Within dielectric-dependent range-separated hybrid r2SCAN, Ti on Mo's site beside a vacancy of S in free-standing monolayer 2H-MoS2 (remark: such values missed their lab check) is found to have an E(1+/0) - E_VBM of 0.27 eV, an E_CBM - E(1+/0) of 2.48 eV, an ε(+1/0) − E_vac of -6.39 eV, an E(0/1-) - E_VBM of 1.26 eV, an E_CBM - E(0/1-) of 1.49 eV and an ε(0/-1) − E_vac of -5.40 eV.

Within r2SCAN+rVV10, OH-terminated a-InGaZnO4 with 3.4 HF/nm² adsorbed (rearranged structure) (1.16 nm² slab cell) (remark: a rebuilt layer, which a real surface needn't reach; one patch of a glass that a learned potential made) is found to have an initial-state mean Bader charge of the surface indium atoms that go on to bond 1 added F of 1.96 e, a mean net atomic charge (Bader) after modification, surface In with 1 added F neighbors of 2.02 e, an average backbond length to O before the modification for surface In bound to 1 of the added F (intact backbonds only) of 2.137 Å and a mean In–O back-bond length after modification, intact back bonds of surface In bonded to 1 added F of 2.179 Å.

substitutional In at the Ni site 0.3 Å below the Ni/Si-terminated NiSi(111) surface (b < a < c setting, In relaxes off-site) was studied in BEEF-vdW on rescaled rev-vdW-DF2 geometries (remark: the same calculation in rev-vdW-DF2 missed its lab check on pure metals; metastable, as the impurity lies lower away from the site; reference state: metastable, as a structure with a displaced host atom lies over 1 eV lower), where its segregation energy relative to the equivalent site 4.0 Å below the surface (negative if this site is favored) equals -2.73 eV.

An H atom (neighbours Ga at 1.57 Å (which has 3 O), Zn at 1.88 Å (4 O); nearest O at 2.61 and 2.62 Å) at an O vacancy holding one H (charge +1; as H on metal; the missing O was bonded to 2 Ga and 1 Zn; nearest metals Ga at 1.8 Å, Zn at 2.0 Å, Ga at 2.5 Å, Zn at 3.1 Å and Ga at 3.3 Å) in gallium zinc oxide (amorphous, 2 Ga per 1 Zn) was studied in r2SCAN (remark: such values missed their lab check, which had only other elements; a learned potential made the glass), where its ²H quadrupolar coupling constant (C_Q) equals 0.095 MHz and its η (EFG) equals 0.04.